calcium metatantalate (CaTa₂O₆) (P3̄1m) was studied in r2SCAN, where its electronic part of the relative permittivity at the r²SCAN level equals 3.97. Ca₂InSbSe₄ (Cmmm) was studied in rev-vdW-DF2, where its heat of formation equals -1.21 eV/atom. Within r2SCAN, CsAgTa₂O₆ (R3m) is found to have a high-frequency relative permittivity of 5.22, a lowest optical phonon frequency of 51 1/cm, a max. Gamma-point phonon frequency (incl. LO/TO splitting) of 876 1/cm and an in-phase vibration frequency of Ag and its periodic replicas of 57 1/cm. Within r2SCAN, Er₆MgPb (Fm3̄m) is found to have a density ρ of 9.12 g/cm^3, a decomposition energy (negative if stable) of 72 meV per atom and a N(E_F) of 0.81 per eV per atom. MgTi₂CN₂ (P3̄m1) was studied in r2SCAN, where its density ρ equals 4.47 g/cm^3, its decomposition energy (negative if stable) equals 34 meV per atom, its E_coh equals 6.06 eV/atom and its N(E_F) equals 0.09 per eV per atom. CsScO₂ (P6₃/mmc) (carriers: electrons) was studied in PBEsol, with the gap widened to HSE06's, where its high-frequency dielectric constant with the band gap corrected to the HSE06 value equals 4.1 and its ε_static (E_g widened to the HSE06 value) equals 29.9. Within r2SCAN+rVV10, Rb2PtCl4 (P4/mmm) is found to have a theoretical minimum direct band gap of 2.23 eV. Hg₂SiF₆ (P3m1) was studied in r2SCAN, where its total magnetic moment per atom equals 0.00 μB per atom. Within PBE, Ti₃W₂Ga₃H (P6₃/mcm) is found to have a heat of formation of -0.29 eV/atom. Within PBEsol, SrAlTcO₆ (F4̄3m) is found to have a high-frequency relative permittivity of 7.50, a lowest optical phonon frequency ω_opt(Γ) of 86 1/cm, a max. Gamma-point phonon frequency (incl. LO/TO splitting) of 875 1/cm and a width of the negative-permittivity region between 770 and 1250 cm⁻¹ of 27 1/cm. Within PBEsol, Pb₂DyTaO₆ (R3) (remark: 4f levels left out) is found to have a theoretical E_gap of 2.91 eV. Na2PtH4 (I4/mmm) was studied in r2SCAN, where its heat of formation equals -0.44 eV/atom. Within full matrix elements in PBEsol, on HSE06's bands, zinc-blende aluminum arsenide (carriers: holes) is found to have a hole mobility μ_h (full matrix elements) of 210 cm²/(V s). SrF2 (P-62m) was studied in r2SCAN, where its total (electronic + ionic) dielectric constant equals 10.0. Experimentally, SrF2 (fluorite, Fm-3m) has a static permittivity of 6.4647 (298 K). BaBeAlI7 (P1) was studied in r2SCAN+rVV10, where its mean atomic volume equals 41.7 Å3/atom. NbSeBr (P6₃mc) was studied in r2SCAN+D4, where its heat of formation equals -1.06 eV/atom. Cs3AgO2 (P42/mnm) was studied in r2SCAN, where its heat of formation equals -1.03 eV/atom. Within a calculation of effective masses (r2SCAN on HSE06's structure, without spin-orbit coupling), Ba₂HfSnO₆ (Fm3̄m) is found to have an abs(E_v↑ − E_v↓) of 0.00 eV. Within r2SCAN+rVV10, YZn₁₀Al₂ (Immm) is found to have a density ρ of 6.72 g/cm^3, a decomposition energy (negative if stable) of 8 meV per atom, an E_coh of 2.41 eV/atom and a N(E_F) of 0.20 per eV per atom. LiIn2SbO6 (Pmn21) was studied in r2SCAN, where its mean atomic volume equals 12.2 Å3/atom. Mn₂SnS₃ (P3̄m1) was studied in HSE06, where its theoretical minimum direct band gap equals 2.22 eV. Within crystal optics for second-harmonic generation (r2SCAN's bands, shifted to HSE06's gap), GaVO4 (I-4) (wavelength: 1064) is found to have a birefringence at 1064 nm of 0.013. Cs₂Au₂P₂S₆ (C2/m) was studied in r2SCAN+rVV10, averaged at 300 K, where its mean hole effective mass m_h* equals 1.62 m0. Within HSE06, defect chalcopyrite cadmium gallium telluride (I4̄) is found to have a HSE06 band gap of 2.01 eV.